Computed values

[DFT (r2SCAN)] zincblende InP [No. 216], nitrogen–oxygen defect pair (N_P–O_P), Cs-symmetric defect, net charge 0: mean distance from O to 3 In neighbours (for the defect's O, 64-site cell, one k-point) = 2.208 Å, mean distance from N to 4 In neighbours (for the defect's N, 64-site cell, one k-point) = 2.247 Å, net spin moment = 1 μB